Calculated properties

According to r2SCAN, YAuIn2 in Cmcm has a permittivity at 633 nm (ε1) of -0.57 and a permittivity at 633 nm (ε2) of 28.